Calculated properties

Mg3SiGe in Pmc21, no. 26 by HSE06 hybrid DFT (remark: doubtful: it includes the strain energy of another functional's geometry) → enthalpy of formation -0.1 eV atom⁻¹
Hf3TaFe4 in P4/mmm, no. 123, V_{Hf}^0 (site 2 of 2), supercell of 32 atoms by PBEsol+DMFT → largest paramagnetic-state d-shell local moment at long times 0.466 μB, maximum instantaneous local moment of a d shell 1.774 μB
(10-10)-oriented BaRh2In surface in P63/mmc, no. 194, 8.0 Å thick layer by r2SCAN+D3(BJ)-ATM → theoretical band-gap energy 0.0 eV
BaCaSb in P4/nmm, no. 129, V_{Sb}^0, supercell of 24 atoms by GGA-PBEsol → density of electronic states g(E) within roughly 0.4 eV on either side of the Fermi level 1.193 states/eV per atom
full-Heusler TiMn2Ge in Fm-3m, (110) surface, 4.1 Å film by SevenNet-l3i5 (machine-learned potential) → surface energy γ 1.9 J m-2
Zr2Ni3CuGa2 in P3m1, no. 156 by HSEsol → density of electronic states g(E) within roughly 0.4 eV on either side of the Fermi level 0.409 states/eV per atom
EuRhAl4Si2 in P4/mmm, no. 123 by r2SCAN meta-GGA → theoretical band-gap energy 0.0 eV
MgCd3Zn2O6 in R3, no. 146, V_{Cd}^0, supercell of 24 atoms by r2SCAN+D4 → M_tot per cell 2 μB, max. atomic spin moment m_s 0.454 μB